gas-phase reaction H2O + cyclo[NHSiH2NHSiH2] → NH2SiH2NHSiH2OH, second reactant: a molecular model of a silazane ring of two Si; surface modeled: silicon nitride / PW6B95-D3(BJ)//ωB97X-D3(BJ) (remark: not checked against measurements; a structure keeps a stray imaginary mode) / activation enthalpy at 298 K relative to the separated reactants on the singlet surface 52.3 kJ mol⁻¹
the gas-phase reaction Co(MeCp)(cod) + H2 → CoH(cod) + MeCpH, cod: 1,5-cyclooctadiene / PBE0-D3(BJ) (remark: not checked against measurements; the products need a change of spin; oxidative addition wasn't searched) / one-step barrier height in enthalpy at 298 K with respect to the free reactants 199.9 kJ mol⁻¹ / entropy change from separated reactants to the transition state of one step (298 K, 1 bar) -99 J/(mol K)
gas-phase reaction Hf(vinyl)4 → HfH(vinyl)3 + C2H2 / ωB97M-V (remark: not checked against measurements; the saddle lies below the separated products) / one-step enthalpy of the transition state relative to the reactants at 298 K 169.5 kJ mol⁻¹ / activation Gibbs energy ΔG‡ at 298 K and 1 bar for a single step 174 kJ mol⁻¹ / activation Gibbs energy ΔG‡ at 500 K and 1 bar for a single step 174 kJ mol⁻¹ / activation Gibbs energy ΔG‡ at 700 K and 1 bar for a single step 174 kJ mol⁻¹ / ΔS^‡ for one step at 298 K, 1 bar -13 J/(mol K)
gas-phase silylation reaction HfF4 + SiH2Cl2 → Hf(SiHCl2)F3 + HF / ωB97M-V//ωB97X-D3(BJ) (remark: not checked against measurements; the saddle lies below the separated products) / activation enthalpy at 298 K relative to the separated reactants on the singlet surface 197.9 kJ mol⁻¹
gas-phase silylation reaction TiCl4 + SiH4 → Ti(SiH3)Cl3 + HCl / PW6B95-D3(BJ)//ωB97X-D3(BJ) (remark: not checked against measurements) / activation enthalpy at 298 K relative to the separated reactants on the singlet surface 182.2 kJ mol⁻¹
the gas-phase reaction Hf(OEt)4 + HF → HfF(OEt)3 + EtOH / ωB97M(2)//PBE0-D3(BJ) (remark: not checked against measurements; the reactants first form a complex; the barrier from the reactants' complex may be much higher) / one-step barrier height in enthalpy at 298 K with respect to the free reactants -41.8 kJ mol⁻¹
gas-phase reaction CrO2(NMe2)2 → CrO2H(NMe2) + MeN=CH2 / ωB97M(2)//PBE0-D3(BJ) (remark: not checked against measurements) / one-step enthalpy of the transition state relative to the reactants at 298 K 206.2 kJ mol⁻¹
gas-phase reaction ZrCl3(NEtMe) → ZrCl3(NHMe) + C2H4 / ωB97M(2)//PBE0-D3(BJ) (remark: not checked against measurements) / one-step enthalpy of the transition state relative to the reactants at 298 K 310.3 kJ mol⁻¹
the gas-phase oxidative addition PtCl2(CO)2 + SiH2Cl2 → Pt(SiH2Cl)Cl3(CO)2 / r2SCAN-D4//ωB97X-D3(BJ) (remark: the same calculation in ωB97M-V missed its lab check on activation energies; part of the path wasn't followed, so the barrier may be higher) / activation enthalpy at 298 K relative to the separated reactants on the singlet surface 176.2 kJ mol⁻¹
gas-phase reaction AlH2(MeCp) → AlH3 + cyclo[C(CH2)CHCHCHCH] / r2SCAN+rVV10//PBE0-D3(BJ) (remark: the same calculation in ωB97M-V missed its lab check on main-group barriers; the saddle lies below the separated products; a bond opens before this saddle, over an unknown barrier) / Eyring activation enthalpy at 298 K (single step) 178.4 kJ mol⁻¹
gas-phase reaction GaMe2Et → GaHMe2 + C2H4 / CCSD(T)//PBE0-D3(BJ) (remark: the same calculation in ωB97M-V missed its lab check) / one-step enthalpy of the transition state relative to the reactants at 298 K 147.6 kJ mol⁻¹
gas-phase reaction MoOF4 + Si(NH2)4 → Mo(OSi(NH2)3)(NH2)F4, second reactant: a molecular model of an amino group; surface modeled: silicon nitride / ωB97M-V//ωB97X-D3(BJ) (ωB97X-V for some structures) (remark: not checked against measurements; part of the path wasn't followed, so the barrier may be higher) / activation enthalpy at 298 K relative to the separated reactants on the singlet surface 67.0 kJ mol⁻¹
gas-phase reaction SeH2 + NH3 → SeH(NH2) + H2 / CCSD(T)//PBE0-D3(BJ) (remark: not checked against measurements; the barrier from the reactants' complex may be much higher) / one-step barrier height in enthalpy at 298 K with respect to the free reactants 312.6 kJ mol⁻¹
gas-phase reaction VO(OiPr)3 + HF → VOF(OiPr)2 + iPrOH / CCSD(T)//PBE0-D3(BJ) (remark: not checked against measurements; the barrier from the reactants' complex may be much higher) / one-step barrier height in enthalpy at 298 K with respect to the free reactants 17.3 kJ mol⁻¹
gas-phase reaction SiCl3(NiPr2) → SiHCl3 + iPrN=CMe2 / ωB97M-V//PBE0-D3(BJ) (remark: not checked against measurements) / one-step enthalpy of the transition state relative to the reactants at 298 K 273.6 kJ mol⁻¹ / activation Gibbs energy ΔG‡ at 298 K and 1 bar for a single step 275 kJ mol⁻¹ / activation Gibbs energy ΔG‡ at 500 K and 1 bar for a single step 276 kJ mol⁻¹ / activation Gibbs energy ΔG‡ at 700 K and 1 bar for a single step 276 kJ mol⁻¹
homogeneous gas reaction SiHF3 + H → SiF3 + H2 (abstraction by H) / PBE0-D3(BJ)//ωB97X-D3(BJ) (remark: the same calculation in ωB97M-V missed its lab check on activation energies) / enthalpy of the doublet transition state relative to the separated reactants at 298 K 13.9 kJ mol⁻¹
the gas-phase reaction Ti(tBu)(NMe2)3 → TiH(NMe2)3 + Me2C=CH2 / CCSD(T)//PBE0-D3(BJ) (remark: not checked against measurements) / one-step enthalpy of the transition state relative to the reactants at 298 K 153.1 kJ mol⁻¹
gas-phase reaction GaEt3 + H2O → GaEt2(OH) + C2H6 / PBE0-D3(BJ) (remark: not checked against measurements; the barrier from the reactants' complex may be much higher) / one-step barrier height in enthalpy at 298 K with respect to the free reactants 34.2 kJ mol⁻¹ / entropy change from separated reactants to the transition state of one step (298 K, 1 bar) -155 J/(mol K)
the gas-phase reaction CH2CCHC(CH2)OH → CH2CCCCH2 + H2O / optB88-vdW//PBE0-D3(BJ) (remark: the same calculation in ωB97M-V missed its lab check on main-group barriers) / Eyring activation enthalpy at 298 K (single step) 294.3 kJ mol⁻¹
gas-phase formation of Zn(NH2NH)(C2H5) and C2H6 from Zn(C2H5)2 and N2H4 by protonolysis / PW6B95-D3(BJ)//ωB97X-D3(BJ) (remark: the same calculation in ωB97M-V missed its lab check on activation energies) / activation enthalpy at 298 K relative to the separated reactants on the singlet surface 97.2 kJ mol⁻¹
metathesis reaction TaBr5 + SiH2Cl2 → TaBr4Cl + SiH2BrCl in the gas phase / r2SCAN-D4//ωB97X-D3(BJ) (remark: not checked against measurements) / activation enthalpy at 298 K relative to the separated reactants on the singlet surface 66.9 kJ mol⁻¹
the gas-phase reaction SiCl(CH3)3 + cyclo[OSiH2OSiH2OSiH2] → Si(CH3)3(OSiH2OSiH2OSiH2Cl), second reactant: a molecular model of a siloxane ring of three Si; surface modeled: silica / ωB97M-V//ωB97X-D3(BJ) (remark: not checked against measurements; part of the path wasn't followed, so the barrier may be higher) / activation enthalpy at 298 K relative to the separated reactants on the singlet surface 137.8 kJ mol⁻¹
gas-phase reaction Mo(NMe2)4 + NH3 → Mo(NH2)(NMe2)3 + HNMe2 / ωB97M-V//PBE0-D3(BJ) (remark: not checked against measurements; the barrier from the reactants' complex may be much higher) / one-step barrier height in enthalpy at 298 K with respect to the free reactants 51.8 kJ mol⁻¹ / GTS − ΣG(separated reactants) at 298 K and 1 bar, one step 100 kJ mol⁻¹ / GTS − ΣG(separated reactants) at 500 K and 1 bar, one step 132 kJ mol⁻¹ / GTS − ΣG(separated reactants) at 700 K and 1 bar, one step 163 kJ mol⁻¹
gas-phase reaction WCl5 + B(OH)(OSiH3)2 → W(OB(OSiH3)2)Cl4 + HCl, second reactant: a molecular model of boron's hydroxyl; surface modeled: silica / r2SCAN-D4//ωB97X-D3(BJ) (remark: not checked against measurements; strong spin-orbit coupling is left out) / enthalpy of the doublet transition state relative to the separated reactants at 298 K 4.4 kJ mol⁻¹
gas-phase silylation reaction Al(CH3)3 + SiHCl3 → Al(SiCl3)(CH3)2 + CH4 / PBE0-D3(BJ)//ωB97X-D3(BJ) (remark: not checked against measurements) / activation enthalpy at 298 K relative to the separated reactants on the singlet surface 89.3 kJ mol⁻¹
gas-phase reaction BiH2(OSiMe3) → BiH + SiMe3(OH) / r2SCAN-D4//PBE0-D3(BJ) (remark: not checked against measurements; the products need a change of spin) / one-step enthalpy of the transition state relative to the reactants at 298 K 148.2 kJ mol⁻¹
the gas-phase reaction As(OtBu)3 → As(OH)(OtBu)2 + Me2C=CH2 / CCSD(T)//PBE0-D3(BJ) (remark: not checked against measurements) / one-step enthalpy of the transition state relative to the reactants at 298 K 225.4 kJ mol⁻¹
gas-phase reaction AgEt → AgH + C2H4 / PBE0-D3(BJ) (remark: not checked against measurements) / one-step enthalpy of the transition state relative to the reactants at 298 K 225.6 kJ mol⁻¹ / ΔS^‡ for one step at 298 K, 1 bar -6 J/(mol K)
the gas-phase reaction SnH3(OSiMe3) → SnH2 + SiMe3(OH) / ωB97M(2)//PBE0-D3(BJ) (remark: not checked against measurements) / one-step enthalpy of the transition state relative to the reactants at 298 K 209.8 kJ mol⁻¹
gas-phase reaction Al(NiPr2)3 → AlH(NiPr2)2 + iPrN=CMe2 / ωB97M(2)//PBE0-D3(BJ) (remark: not checked against measurements) / one-step enthalpy of the transition state relative to the reactants at 298 K 140.0 kJ mol⁻¹
the gas-phase reaction P(NMe2)3 → PH(NMe2)2 + MeN=CH2 / CCSD(T)//PBE0-D3(BJ) (remark: not checked against measurements) / one-step enthalpy of the transition state relative to the reactants at 298 K 265.8 kJ mol⁻¹
gas-phase reaction SbMe3 + HF → SbMe2F + CH4 / ωB97M(2)//PBE0-D3(BJ) (remark: not checked against measurements; the barrier from the reactants' complex may be much higher) / one-step barrier height in enthalpy at 298 K with respect to the free reactants 131.6 kJ mol⁻¹